DFT results

hafnium titanium molybdenum oxide (HfTiMo₂O₁₀) in P1̄, #2, +1.6% strain applied along the [001] axis by HSE06 -> effective mass of electrons 0.98 m_0
ordered PbSe₀.₇₅Te₀.₂₅ in P4mm, #99 by LDA (remark: doubtful: the gap is so narrow that the bands may be inverted) -> directionally averaged hole effective mass (harmonic mean) 0.180 m_0